First-principles data

We ran WC on cubic Ni2Sc (space group Fd-3m) (ε_biax = +1% in the (001) plane) and found that its DOS within ~0.2 eV of EF is 0.725 states/eV per atom.